- Y4Cd2MgZnAs4O4 in I-42m: DFT (r2SCAN) calculated energy band gap 1.5 eV
- Ag2In2STe2Se in C2: hybrid DFT (HSE06) bulk modulus K 43 GPa
- SnTe5, (100)-cut slab, approximately 11 Å thick: DFT (PBEsol) a-axis length 4.292 Å, length of lattice vector b 7.944 Å, mean nearest-neighbor separation 2.995 Å, height difference Δz between the highest and lowest atoms 8.707 Å
- La3CSb in P6_3/mmc: DFT (PBEsol) DOS near E_F (about ±0.4 eV) 0.795 states/eV per atom
- MoW2Ni3P3 in Amm2: MACE-MPA-0 (machine-learned potential) shear modulus (VRH average) 92.12 GPa, Young's modulus (Voigt–Reuss–Hill average) 250.0 GPa, highest Γ-point phonon frequency of the simulation cell 368.6 cm⁻¹, mixing energy relative to WNiP and MoNiP in the P-62m structure -0.645 meV/atom, Hill-averaged Poisson ratio 0.357, longitudinal wave velocity of the polycrystalline aggregate 6.094 km s⁻¹
- Si2As2O in Cmc2_1: hybrid DFT (HSE06) strong-absorption onset (α = 10 μm⁻¹) 3.168 eV, R(589 nm) 24.57 %, refractive index at 589 nm 2.966, extinction coefficient at 589 nm 0.015, refractive index at 193 nm 2.114, extinction coefficient at 193 nm 2.257
- Ta5Nb2, (101) film, about 10 Å thick ({710} on the underlying cubic axes), with Ti for the outermost Ta: hybrid DFT (HSE06) DOS near E_F (about ±0.2 eV) 0.844 states/eV per atom
- GdBiO4 (001) surface in P2_1/c, 7.7 Å thick: SevenNet-l3i5 (machine-learned potential) surface formation energy 1.0 J m⁻²